Computed values

- Fe (Im-3m), cleavage through a sheet of Cu on Fe sites in the (110) plane, 4.55 Cu per nm² or 1 per 4 primitive cells of the plane, neutral cell, cut between atomic planes 1.97 Å apart: RPBE on rescaled PBEsol geometries (remark: the same calculation in PBEsol missed its lab check) E_seg per Cu atom (bulk → relaxed cleavage surface, negative values weaken cohesion) -0.67 eV, relaxed (W_sep − W_sep,pure)/W_sep,pure -10.4 %